{"formula": "tetragonal TiAuAl2", "sg": "P4/mmm, tetragonal", "xc": "BLYP", "volume [Å³/atom]": 16.8}
{"formula": "orthorhombic Cs4AuBr3", "sg": "Cmmm, orthorhombic", "xc": "GAM", "volume [Å³/atom]": 51.6}
{"formula": "monoclinic ordered CuIn0.5Al0.5O2", "sg": "C2/m, monoclinic", "xc": "PET-OMAD-S (machine-learned potential)", "volume [Å³/atom]": 11.8}
{"formula": "TeS2", "sg": "R-3m", "case": "+1.2% uniaxial strain along [11-20]", "xc": "PET-OMat-S+D3(BJ) (machine-learned potential)", "volume [Å³/atom]": 24.6}